LDA predicts that HfLiZn [P-6m2] has a density of states within about 0.2 eV of the Fermi energy of 0.599 states/eV per atom and a Fermi velocity averaged over the Fermi surface of 3.391 10⁵ m/s.
r2SCAN predicts that Sc2RuNi [P4/mmm] (remark: doubtful) has a density of states within about 0.2 eV of the Fermi energy of 0.382 states/eV per atom and a Fermi velocity averaged over the Fermi surface of 4.066 10⁵ m/s.
PBEsol predicts that LaNb2Ru3 [P4/mmm] has a density of states within about 0.2 eV of the Fermi energy of 0.690 states/eV per atom, a shear modulus (VRH average) of 64.39 GPa, an E_VRH of 171.3 GPa, an elastic constant C11 of 297.1 GPa, an elastic constant C12 of 102.7 GPa and an elastic constant C13 of 102.7 GPa.
r2SCAN predicts that Ni3C [R-3c] ((0001) plane strained biaxially by -1.2%) has a density of states within about 0.2 eV of the Fermi energy of 0.629 states/eV per atom, a strain energy of 2.669 meV atom⁻¹ and an average in-plane stress (σxx + σyy)/2 (tensile > 0) of -3.773 GPa.
LDA gives HgNi [Pm-3m] a density of states within about 0.2 eV of the Fermi energy of 0.589 states/eV per atom and a Fermi velocity averaged over the Fermi surface of 5.656 10⁵ m/s.
WC predicts that Mg2PtRhCu4 [I4/mmm] has a density of states within about 0.2 eV of the Fermi energy of 0.302 states/eV per atom.
HSEsol+SOC gives Mg2HfZrPt4 [P4/mmm] a density of states within about 0.2 eV of the Fermi energy of 0.408 states/eV per atom.
HISS predicts that Pb2CuAuO4 [P4/mmm] has a density of states within about 0.2 eV of the Fermi energy of 0.214 states/eV per atom.
PBEsol gives La2Ru4ZnSn3 [P-4m2] (at the lattice parameters of La2Ru4ZnGe3) a density of states within about 0.2 eV of the Fermi energy of 0.502 states/eV per atom.
WC gives TaGe [Pnma] a density of states within about 0.2 eV of the Fermi energy of 0.708 states/eV per atom.
PBEsol predicts that V6AlGe [Amm2] has a density of states within about 0.2 eV of the Fermi energy of 0.778 states/eV per atom, a shear modulus (VRH average) of 79.25 GPa, an E_VRH of 208.2 GPa, a VRH Poisson's ratio of 0.313, a longitudinal sound velocity vl (polycrystalline) of 6.778 km/s and a transverse sound velocity vt of the polycrystalline aggregate of 3.534 km/s.
vdW-DF3-opt2 gives Mg2ScZn [F-43m] a density of states within about 0.2 eV of the Fermi energy of 0.455 states/eV per atom and a Fermi velocity averaged over the Fermi surface of 5.735 10⁵ m/s.